Calculated properties

1. BiSb3S2Te4 (Cm), +0.8% strain applied along the [100] axis: PBE+D3(BJ) lattice parameter a 19.68 Å, lattice parameter b 4.166 Å, c-axis length 7.200 Å, theoretical density 6.521 g/cc, mean nearest-neighbour distance 2.890 Å, shortest Bi nearest-neighbour distance 3.022 Å
2. Ta2NbN3 (R32), -1.6% biaxial strain in the (10-10) plane: SevenNet-l3i5 (machine-learned potential) V/N 10.8 Å3/atom
3. ordered InAs0.625Sb0.375 (Cm): GGA-PBE theoretical density 5.405 g/cc, mean nearest-neighbour distance 2.705 Å, lattice parameter a 14.87 Å, lattice parameter b 4.485 Å, c-axis length 15.52 Å, conventional unit cell angle β 100.1 degrees
4. In5AlN6 (P-4m2), +2.25% biaxial strain in the (001) plane, other dimensions held: r²SCAN strain energy Es 13.55 meV/atom, average in-plane normal stress (+ tensile, − compressive) 6.583 GPa